Formula; System; Functional; CN_eff(N); d_mean(N), bond length [angstrom]
Ca-V codoped zincblende AlN with 4.17% and 2.08% of the cations replaced, respectively; fully relaxed, single Al45Ca2VN48 SQS; r²SCAN+rVV10; 3.9; 1.895
wurtzite GaN with Be on 16.7% of the cation sites and Zr on 16.7% of the cation sites; stress-free, one quasi-random Ga32Be8Zr8N48 cell; r²SCAN+rVV10; 3.9; 1.939
layered hexagonal Al0.83Sc0.17N alloyed with In (8.33% of the cation sublattice), flat layers imposed; fully relaxed, single Al36Sc8In4N48 SQS; r²SCAN+rVV10; 4.5; 1.996
rock salt-type GaN:Zn,Si (12.5% Zn, 12.5% Si, relative to all cations); fully relaxed, single Ga36Zn6Si6N48 SQS; r²SCAN+rVV10; 5.6; 2.071
NaCl-type Ga0.75Sc0.25N with Gd substituting 12.5% of the cations; fully relaxed, single Ga30Sc12Gd6N48 SQS; r²SCAN+rVV10; 4.9; 2.137
wurtzite AlN co-doped with Be (12.5% of cation sites) and Ge (12.5% of cation sites); fully relaxed, single Al36Be6Ge6N48 SQS; r²SCAN+rVV10; 4.0; 1.872
Mg-Nb codoped zincblende GaN with 4.17% and 2.08% of the cations replaced, respectively; fully relaxed, single Ga45Mg2NbN48 SQS; r²SCAN+rVV10; 4.0; 1.949
sphalerite-type Al0.75Sc0.25N with Zr occupying 12.5% of the cation sublattice and compensating vacancies occupying 4.17% of it; fully relaxed, single Al28Sc12Zr6N48 SQS; r²SCAN+rVV10; 3.7; 1.961
layered hexagonal (held flat) Ga0.75Sc0.25N with In on 8.33% of the cation sites; stress-free, one quasi-random Ga32Sc12In4N48 cell; r²SCAN+rVV10; 4.0; 2.031
rock salt-type AlN:Mg,Zr (16.7% Mg, 16.7% Zr, relative to all cations); fully relaxed, single Al32Mg8Zr8N48 SQS; r²SCAN+rVV10; 5.7; 2.089
AlN with dual cation substitution by Mg (16.7%) and Ta (8.33%) in the layered-hexagonal (h-BN-type) phase, layers held planar; Al36Mg8Ta4N48 SQS supercell, one configuration, coherent with wurtzite (0001) at +3% biaxial strain; r²SCAN+rVV10; 4.2; 1.933
wurtzite AlN co-doped with Mg (4.17% of cation sites) and Hf (4.17% of cation sites); fully relaxed, single Al44Mg2Hf2N48 SQS; r²SCAN+rVV10; 3.9; 1.901
wurtzite Al0.75Sc0.25N with Si on 6.25% of the cation sites and compensating vacancies on 2.08% of the cation sites; (0001) film at -3% biaxial strain, one quasi-random Al32Sc12Si3N48 cell; r²SCAN+rVV10; 3.6; 1.888
zb-Al0.67Sc0.33N:B with B on 4.17% of cation sites; fully relaxed, single Al30Sc16B2N48 SQS; r²SCAN+rVV10; 3.7; 1.922
layered hexagonal Al0.67Sc0.33N alloyed with Lu (12.5% of the cation sublattice), flat layers imposed; fully relaxed, single Al26Sc16Lu6N48 SQS; r²SCAN+rVV10; 4.4; 2.049
rock salt GaN with Zn on 33.3% of the cation sites and Ta on 16.7% of the cation sites; stress-free, one quasi-random Ga24Zn16Ta8N48 cell; r²SCAN+rVV10; 5.6; 2.128